Computed values

## Mo substituting for Ru at the Σ3 (112)[1-10] symmetric tilt grain boundary in CsCl-type RuAl, one solute atom per 0.87 nm²
RPBE results
remark: not checked against measurements
energy change on moving the solute from a substitutional site in bulk RuAl to the most stable segregation site: -0.63 eV